Relaxed structures from a DFT study of the reaction Zn(C2H5)2(g) + NH2* → NH(ZnC2H5)* + C2H6(g) (exchange with a surface group; the two bonds swap partners) at a surface Ga atom on otherwise H-covered GaN(0001)

They can include metastable forms and reference structures, such as a clean host or a free molecule. Learned potentials proposed many of the starting structures, and made any amorphous part.

A slab (B3C4F9Ga48H29N49Zn), relaxed in r2SCAN+rVV10 with the first 45 atoms held:
143
Lattice="11.0051 0 0 -5.5026 9.5307 0 0 0 30" pbc="T T F"
F 3.091 1.156 6
F 8.459 2.099 6
F -0.544 3.099 6
F -2.412 4.332 6
F 2.956 5.276 6
F 4.958 6.276 6
F 3.091 7.509 6
F -2.546 8.453 6
F -0.544 9.453 6
B 3.668 0 6.457
B -1.834 3.177 6.457
B 3.668 6.354 6.457
H 9.171 0 6.987
H 0.917 1.588 6.987
H 6.42 1.588 6.987
H 3.668 3.177 6.987
H 0.917 4.765 6.987
H 6.42 4.765 6.987
H -1.834 6.354 6.987
H -4.585 7.942 6.987
H 0.917 7.942 6.987
N 3.668 0 7.997
N 9.171 0 7.997
N 0.917 1.588 7.997
N 6.42 1.588 7.997
N -1.834 3.177 7.997
N 3.668 3.177 7.997
N 0.917 4.765 7.997
N 6.42 4.765 7.997
N -1.834 6.354 7.997
N 3.668 6.354 7.997
N -4.585 7.942 7.997
N 0.917 7.942 7.997
Ga 1.834 0 8.635
Ga 7.337 0 8.635
Ga -0.917 1.588 8.635
Ga 4.586 1.588 8.635
Ga 1.834 3.177 8.635
Ga 7.337 3.177 8.635
Ga -0.917 4.765 8.635
Ga 4.585 4.765 8.635
Ga -3.668 6.354 8.635
Ga 1.834 6.354 8.635
Ga -0.917 7.942 8.635
Ga 4.585 7.942 8.635
N 7.333 0.003 10.568
N -0.913 1.584 10.579
N 4.589 1.59 10.576
N 1.837 3.173 10.569
N 7.329 3.174 10.581
N -0.919 4.772 10.579
N 4.588 4.76 10.582
N -3.667 6.355 10.567
N 1.829 6.359 10.581
N -0.916 7.94 10.575
N 4.59 7.947 10.581
N -3.67 9.529 10.575
Ga 3.67 0 11.23
Ga 9.165 0.001 11.221
Ga 0.92 1.579 11.228
Ga 6.413 1.587 11.24
Ga 3.676 3.167 11.229
Ga 9.169 3.175 11.215
Ga 0.917 4.765 11.211
Ga 6.424 4.768 11.223
Ga -1.834 6.363 11.232
Ga 3.67 6.355 11.216
Ga -4.578 7.946 11.23
Ga 0.908 7.949 11.231
N 0.918 4.762 13.147
N 3.672 0 13.175
N 9.158 0.002 13.158
N 0.924 1.577 13.167
N 6.41 1.583 13.179
N 3.676 3.161 13.169
N 9.167 3.173 13.177
N 6.426 4.772 13.162
N -1.839 6.368 13.168
N 3.672 6.355 13.186
N -4.571 7.946 13.165
N 0.904 7.957 13.167
Ga 10.099 1.566 13.791
Ga 1.837 3.172 13.795
Ga 7.31 3.174 13.804
Ga 4.603 4.737 13.784
Ga -0.915 4.789 13.774
Ga -3.667 6.359 13.848
Ga 1.8 6.366 13.77
Ga 4.61 7.976 13.785
Ga 7.33 0.001 13.854
Ga 4.583 1.568 13.871
Ga -0.925 7.952 13.866
Ga -3.649 9.523 13.857
N 1.837 3.178 15.715
N -0.902 4.773 15.73
N 1.812 6.36 15.736
N 4.595 7.97 15.742
N 7.332 0.004 15.771
N 4.585 1.583 15.812
N 10.091 1.565 15.76
N 7.324 3.189 15.766
N 4.597 4.753 15.765
N 7.333 6.356 15.763
N -0.917 7.933 15.791
N -3.664 9.522 15.786
Ga 3.669 6.37 15.995
Ga -1.83 3.176 16.08
Ga 0.935 1.582 16.401
Ga 3.654 3.163 16.389
Ga 0.924 4.756 16.383
Ga 6.426 1.579 16.509
Ga 6.445 4.795 16.507
Ga -1.845 6.358 16.487
Ga -4.573 7.937 16.504
Ga 0.904 7.965 16.506
Ga 3.636 9.521 16.507
Ga -1.834 9.496 16.577
H 0.954 1.753 17.992
H 0.968 4.74 17.98
H -1.829 6.177 18.023
H 6.504 1.661 18.063
H 6.367 4.749 18.063
H 0.994 7.89 18.056
H 6.338 7.908 18.055
H 3.702 9.504 18.057
N 3.445 3.341 18.353
C 3.683 0.141 18.57
H -1.316 3.969 18.603
H 3.896 4.206 18.647
H 4.581 0.735 18.779
H 2.816 0.773 18.797
H 9.708 2.184 18.788
H 3.989 2.607 18.803
Zn 1.571 3.251 19.009
C -1.258 3.139 19.325
H -0.969 7.838 19.383
H -2.727 7.87 19.404
C -1.835 8.483 19.528
H 8.83 3.199 19.919
C 0.01 3.245 20.178
H -1.816 8.832 20.565
H -0.008 4.168 20.764
H 0.056 2.413 20.884

A slab (B3C4F9Ga48H29N49Zn), relaxed in r2SCAN+rVV10 with the first 45 atoms held:
143
Lattice="11.0051 0 0 -5.5026 9.5307 0 0 0 30" pbc="T T F"
F 3.091 1.156 6
F 8.459 2.099 6
F -0.544 3.099 6
F -2.412 4.332 6
F 2.956 5.276 6
F 4.958 6.276 6
F 3.091 7.509 6
F -2.546 8.453 6
F -0.544 9.453 6
B 3.668 0 6.457
B -1.834 3.177 6.457
B 3.668 6.354 6.457
H 9.171 0 6.987
H 0.917 1.588 6.987
H 6.42 1.588 6.987
H 3.668 3.177 6.987
H 0.917 4.765 6.987
H 6.42 4.765 6.987
H -1.834 6.354 6.987
H -4.585 7.942 6.987
H 0.917 7.942 6.987
N 3.668 0 7.997
N 9.171 0 7.997
N 0.917 1.588 7.997
N 6.42 1.588 7.997
N -1.834 3.177 7.997
N 3.668 3.177 7.997
N 0.917 4.765 7.997
N 6.42 4.765 7.997
N -1.834 6.354 7.997
N 3.668 6.354 7.997
N -4.585 7.942 7.997
N 0.917 7.942 7.997
Ga 1.834 0 8.635
Ga 7.337 0 8.635
Ga -0.917 1.588 8.635
Ga 4.586 1.588 8.635
Ga 1.834 3.177 8.635
Ga 7.337 3.177 8.635
Ga -0.917 4.765 8.635
Ga 4.585 4.765 8.635
Ga -3.668 6.354 8.635
Ga 1.834 6.354 8.635
Ga -0.917 7.942 8.635
Ga 4.585 7.942 8.635
N 7.333 0 10.568
N -0.913 1.583 10.58
N 4.588 1.589 10.575
N 1.837 3.173 10.568
N 7.329 3.174 10.581
N -0.918 4.772 10.58
N 4.587 4.761 10.581
N -3.667 6.357 10.566
N 1.829 6.359 10.58
N -0.915 7.94 10.575
N 4.59 7.947 10.582
N -3.67 9.529 10.575
Ga 9.165 -0.001 11.221
Ga 0.922 1.579 11.226
Ga 6.413 1.585 11.236
Ga 3.676 3.167 11.227
Ga 9.169 3.175 11.215
Ga 0.918 4.765 11.211
Ga 6.423 4.77 11.22
Ga -1.834 6.364 11.233
Ga 3.668 6.356 11.219
Ga -4.579 7.947 11.234
Ga 0.908 7.947 11.236
Ga -1.833 9.529 11.231
N 0.921 4.763 13.146
N 9.158 0 13.158
N 0.927 1.578 13.163
N 6.41 1.578 13.173
N 3.677 3.161 13.166
N 9.167 3.174 13.181
N 6.426 4.776 13.156
N -1.839 6.368 13.168
N 3.667 6.358 13.188
N -4.572 7.948 13.17
N 0.904 7.953 13.174
N -1.833 9.527 13.175
Ga -0.902 1.561 13.784
Ga 1.839 3.172 13.795
Ga 7.3 3.174 13.791
Ga 4.602 4.741 13.779
Ga -0.909 4.794 13.771
Ga 1.798 6.363 13.784
Ga 4.609 7.976 13.792
Ga 7.331 0 13.857
Ga 4.583 1.565 13.864
Ga -3.666 6.361 13.85
Ga -0.926 7.951 13.874
Ga -3.65 9.527 13.862
N 1.844 3.177 15.712
N -0.896 4.771 15.73
N 1.835 0.002 15.794
N 7.334 0 15.773
N 4.588 1.576 15.8
N 10.093 1.567 15.754
N 7.312 3.191 15.751
N 4.6 4.758 15.753
N 1.809 6.348 15.758
N -3.67 6.36 15.765
N -0.92 7.929 15.799
N 4.592 7.972 15.752
Ga 9.165 3.176 16.015
Ga 3.669 6.369 16.004
Ga 0.935 1.595 16.412
Ga 3.666 3.161 16.376
Ga 0.926 4.737 16.405
Ga 6.424 1.577 16.504
Ga 6.442 4.798 16.503
Ga -1.846 6.352 16.498
Ga -4.572 7.943 16.507
Ga 0.902 7.964 16.515
Ga 3.636 9.528 16.516
Ga -1.834 9.499 16.58
H 0.901 1.827 18.009
H 0.931 4.639 18.013
H -1.826 6.136 18.029
H 9.211 0.018 18.065
H 6.501 1.667 18.056
H 6.363 4.752 18.056
H 0.992 7.894 18.065
H 6.355 7.936 18.057
N 3.494 3.335 18.318
C 3.68 0.144 18.571
H 3.933 4.204 18.615
H 4.584 0.725 18.785
H 2.822 0.788 18.801
H 4.048 2.611 18.771
Zn 1.635 3.222 19.067
H -0.99 7.832 19.383
H -2.748 7.873 19.39
C -1.854 8.481 19.523
H -1.841 8.826 20.561
C 0.733 3.137 20.793
H -0.063 3.887 20.797
H 0.238 2.163 20.858
H 2.46 2.59 22.019
C 1.667 3.341 21.989
H 2.152 4.32 21.964
H 1.128 3.276 22.94

A slab (B3C4F9Ga48H29N49Zn), relaxed in r2SCAN+rVV10 with the first 45 atoms held:
143
Lattice="11.0051 0 0 -5.5026 9.5307 0 0 0 30" pbc="T T F"
F 3.091 1.156 6
F 8.459 2.099 6
F -0.544 3.099 6
F -2.412 4.332 6
F 2.956 5.276 6
F 4.958 6.276 6
F 3.091 7.509 6
F -2.546 8.453 6
F -0.544 9.453 6
B 3.668 0 6.457
B -1.834 3.177 6.457
B 3.668 6.354 6.457
H 9.171 0 6.987
H 0.917 1.588 6.987
H 6.42 1.588 6.987
H 3.668 3.177 6.987
H 0.917 4.765 6.987
H 6.42 4.765 6.987
H -1.834 6.354 6.987
H -4.585 7.942 6.987
H 0.917 7.942 6.987
N 3.668 0 7.997
N 9.171 0 7.997
N 0.917 1.588 7.997
N 6.42 1.588 7.997
N -1.834 3.177 7.997
N 3.668 3.177 7.997
N 0.917 4.765 7.997
N 6.42 4.765 7.997
N -1.834 6.354 7.997
N 3.668 6.354 7.997
N -4.585 7.942 7.997
N 0.917 7.942 7.997
Ga 1.834 0 8.635
Ga 7.337 0 8.635
Ga -0.917 1.588 8.635
Ga 4.586 1.588 8.635
Ga 1.834 3.177 8.635
Ga 7.337 3.177 8.635
Ga -0.917 4.765 8.635
Ga 4.585 4.765 8.635
Ga -3.668 6.354 8.635
Ga 1.834 6.354 8.635
Ga -0.917 7.942 8.635
Ga 4.585 7.942 8.635
N 1.831 0 10.578
N 7.335 0.001 10.566
N -0.913 1.585 10.58
N 4.587 1.592 10.578
N 1.835 3.175 10.567
N 7.332 3.174 10.58
N -0.916 4.769 10.579
N 4.587 4.76 10.581
N -3.668 6.356 10.565
N 1.829 6.354 10.579
N -0.915 7.94 10.577
N 4.589 7.947 10.579
Ga 3.668 0 11.227
Ga 9.168 0.001 11.223
Ga 0.92 1.586 11.231
Ga 6.416 1.587 11.23
Ga -1.834 3.176 11.222
Ga 3.668 3.173 11.23
Ga 0.918 4.762 11.222
Ga 6.423 4.767 11.222
Ga -1.833 6.357 11.226
Ga 3.668 6.355 11.22
Ga -4.583 7.945 11.228
Ga 0.914 7.944 11.229
N 3.668 0.001 13.183
N 9.161 0.002 13.158
N 0.925 1.588 13.169
N 6.414 1.581 13.168
N 3.664 3.171 13.168
N 9.17 3.175 13.185
N 0.921 4.757 13.158
N 6.427 4.772 13.157
N -1.837 6.359 13.16
N 3.668 6.356 13.183
N -4.578 7.944 13.163
N 0.915 7.949 13.164
Ga -0.903 1.563 13.8
Ga 4.588 1.595 13.83
Ga 7.308 3.175 13.799
Ga 4.602 4.743 13.789
Ga -0.905 4.791 13.796
Ga -3.665 6.359 13.845
Ga 1.804 6.354 13.796
Ga -0.912 7.933 13.825
Ga 4.601 7.97 13.796
Ga -3.677 9.529 13.833
Ga 7.334 0 13.852
Ga 1.833 3.175 13.851
N 4.606 4.755 15.748
N 7.333 0 15.764
N 4.588 1.607 15.785
N 10.096 1.566 15.76
N 1.835 3.175 15.769
N 7.313 3.177 15.761
N -0.902 4.781 15.752
N 1.811 6.346 15.756
N -3.663 6.36 15.753
N -0.908 7.926 15.766
N 4.592 7.968 15.752
N -3.683 9.528 15.782
Ga -1.834 3.177 16.037
Ga 3.668 6.36 16.025
Ga -1.832 9.527 16.23
Ga 0.92 1.6 16.504
Ga 6.429 1.571 16.507
Ga 3.657 3.195 16.465
Ga 0.924 4.745 16.513
Ga 6.444 4.797 16.502
Ga -1.852 6.352 16.507
Ga 6.425 7.92 16.512
Ga 0.928 7.954 16.506
Ga 3.64 9.529 16.519
H 6.406 4.773 18.041
H 9.18 -0.001 18.066
H 0.898 1.624 18.059
H 6.414 1.598 18.073
H 0.888 4.775 18.061
H -1.824 6.301 18.054
H 0.942 7.924 18.056
H 6.357 7.908 18.059
H -1.003 9.153 18.108
H 2.958 0.634 18.265
N 3.749 3.308 18.363
H 4.006 4.25 18.649
C -1.867 9.437 18.748
H 2.835 3.137 18.778
H -2.447 8.521 18.895
Zn 5.178 2.245 19.798
H 7.226 3.785 19.937
H 5.322 5.461 19.895
C 4.229 0.529 20.006
H -0.627 9.318 20.482
C 6.338 3.633 20.562
H 3.404 0.708 20.707
C 5.655 4.979 20.822
H 6.316 5.702 21.313
H 6.72 3.24 21.511
H 4.774 4.872 21.461

A slab (B3C2F9Ga48H23N49Zn), relaxed in r2SCAN+rVV10 with the first 45 atoms held:
135
Lattice="11.0051 0 0 -5.5026 9.5307 0 0 0 30" pbc="T T F"
F 3.091 1.156 6
F 8.459 2.099 6
F -0.544 3.099 6
F -2.412 4.332 6
F 2.956 5.276 6
F 4.958 6.276 6
F 3.091 7.509 6
F -2.546 8.453 6
F -0.544 9.453 6
B 3.668 0 6.457
B -1.834 3.177 6.457
B 3.668 6.354 6.457
H 9.171 0 6.987
H 0.917 1.588 6.987
H 6.42 1.588 6.987
H 3.668 3.177 6.987
H 0.917 4.765 6.987
H 6.42 4.765 6.987
H -1.834 6.354 6.987
H -4.585 7.942 6.987
H 0.917 7.942 6.987
N 3.668 0 7.997
N 9.171 0 7.997
N 0.917 1.588 7.997
N 6.42 1.588 7.997
N -1.834 3.177 7.997
N 3.668 3.177 7.997
N 0.917 4.765 7.997
N 6.42 4.765 7.997
N -1.834 6.354 7.997
N 3.668 6.354 7.997
N -4.585 7.942 7.997
N 0.917 7.942 7.997
Ga 1.834 0 8.635
Ga 7.337 0 8.635
Ga -0.917 1.588 8.635
Ga 4.586 1.588 8.635
Ga 1.834 3.177 8.635
Ga 7.337 3.177 8.635
Ga -0.917 4.765 8.635
Ga 4.585 4.765 8.635
Ga -3.668 6.354 8.635
Ga 1.834 6.354 8.635
Ga -0.917 7.942 8.635
Ga 4.585 7.942 8.635
N 1.83 -0.001 10.58
N -0.915 1.584 10.58
N 4.587 1.592 10.579
N 1.834 3.177 10.566
N 7.332 3.176 10.578
N -0.915 4.77 10.58
N 4.588 4.762 10.579
N -3.668 6.356 10.566
N 1.83 6.354 10.58
N -0.914 7.94 10.58
N 4.588 7.946 10.579
N 1.834 9.529 10.566
Ga 3.668 0 11.225
Ga 0.918 1.588 11.226
Ga 6.421 1.586 11.224
Ga -1.834 3.177 11.221
Ga 3.668 3.177 11.225
Ga 0.918 4.765 11.226
Ga 6.422 4.767 11.223
Ga -1.836 6.356 11.227
Ga 3.668 6.354 11.224
Ga -4.586 7.942 11.23
Ga 0.917 7.943 11.23
Ga 3.667 9.529 11.227
N 3.667 0 13.188
N 0.92 1.592 13.162
N 6.425 1.581 13.158
N -1.834 3.177 13.184
N 3.663 3.177 13.16
N 0.92 4.761 13.162
N 6.426 4.773 13.157
N -1.841 6.359 13.163
N 3.667 6.354 13.186
N -4.584 7.939 13.168
N 0.919 7.946 13.167
N 3.661 9.526 13.163
Ga 1.809 0.001 13.812
Ga 4.601 1.61 13.804
Ga 10.099 1.563 13.799
Ga 1.834 3.176 13.848
Ga 7.308 3.177 13.799
Ga 4.602 4.744 13.801
Ga -0.907 4.79 13.798
Ga 1.81 6.353 13.809
Ga -0.906 7.923 13.814
Ga 4.596 7.962 13.814
Ga -3.669 6.355 13.856
Ga 1.834 9.529 13.857
N 1.81 0.004 15.776
N 4.606 1.612 15.756
N 10.092 1.565 15.755
N 1.826 3.175 15.758
N 7.312 3.177 15.756
N 4.609 4.743 15.751
N -0.914 4.789 15.755
N 1.812 6.349 15.773
N -3.668 6.357 15.766
N -0.909 7.929 15.775
N 4.593 7.956 15.774
N 1.833 9.527 15.768
Ga 9.168 3.176 16.033
Ga 3.67 0.015 16.07
Ga 3.672 6.338 16.069
Ga 0.918 1.611 16.506
Ga 6.433 1.569 16.516
Ga 3.639 3.179 16.507
Ga 0.92 4.742 16.492
Ga 6.434 4.785 16.515
Ga -1.862 6.357 16.522
Ga 6.43 7.92 16.527
Ga 0.927 7.963 16.527
Ga 3.641 9.528 16.523
H 9.181 0.013 18.07
H 0.849 1.627 18.06
H 6.436 1.604 18.064
H 0.867 4.721 18.051
H 6.441 4.751 18.063
H -1.822 6.342 18.069
H -4.585 7.948 18.074
H 0.918 7.922 18.075
N 3.548 3.195 18.333
H 4.447 3.17 18.801
Zn 2.092 3.334 19.431
H -0.225 5.318 20.092
H -0.094 2.804 20.478
C 0.724 3.47 20.773
C 0.194 4.888 21.004
H 0.982 5.565 21.342
H 1.119 3.059 21.708
H -0.594 4.906 21.762
